Compound & Symmetry & Theory & Remark & Debye temperature Θ$_D$ from the average sound velocity [K] \\
\hline
ordered Hf$_{0.5}$Zr$_{0.5}$Ge$_{0.5}$Si$_{0.5}$O$_4$ & #82 & DFT (PBEsol) & - & 590.2 \\
TiSiN$_2$O & #9 & DFT (PBEsol) & - & 546.6 \\
LaSiGeNbO$_8$ & #119 & MACE-MPA-0 (machine-learned potential) & - & 389.7 \\
ordered In$_{0.6}$Al$_{0.4}$P$_{0.8}$Sb$_{0.2}$ & #8 & PET-OMat-S+D3(BJ) (machine-learned potential) & - & 306.0 \\
ScYLa$_2$O$_6$ & #6 & MACE-MPA-0 (machine-learned potential) & - & 347.9 \\
ScMgSe$_2$I & #119 & DFT (PBEsol) & - & 191.4 \\
VTa$_3$O$_8$ & #21 & SevenNet-0 (machine-learned potential) & doubtful: it relaxed to a cell whose proportions differ from the given one's by over 8% & 272.6 \\
La$_3$Te$_2$S & #139 & r2SCAN+D3(BJ)-ATM & - & 231.3 \\